Simulation summary

At the AMSET without the carriers' screening of phonons (r²SCAN's bands fitted to HSE06's, with spin-orbit coupling) level, AgInTe₂ (silver indium telluride) (I4̄2d, no. 122) shows a share of polar phonons in the pure crystal's scattering of holes at 300 K of 93 %, a ratio of the best axis's peak power factor with holes at 300 K by AMSET to the worst axis's at that doping of 1.1, a peak power factor with holes at 300 K by AMSET along the best axis of 10.5 μW/(cm K²), a conductivity with 10¹⁹ holes per cm³ at 300 K by AMSET of 110 S/cm and a mobility with 10¹⁹ holes per cm³ at 300 K by AMSET of 69 cm²/(V s). At the AMSET without the carriers' screening of phonons (r²SCAN's bands fitted to HSE06's, with spin-orbit coupling) level, ordered Hg₀.₂Cd₀.₈Te (R3m, no. 160) shows a share of polar phonons in the pure crystal's scattering of holes at 300 K of 94 %, a ratio of the best axis's peak power factor with holes at 300 K by AMSET to the worst axis's at that doping of 1.6, a peak power factor with holes at 300 K by AMSET along the best axis of 4.9 μW/(cm K²), a conductivity with 10¹⁹ holes per cm³ at 300 K by AMSET of 70 S/cm and a mobility with 10¹⁹ holes per cm³ at 300 K by AMSET of 44 cm²/(V s).